First-principles data

Q: What does r2SCAN+rVV10 give for wurtzite-derived beryllium silicon nitride?
A: The bulk modulus is 238 GPa.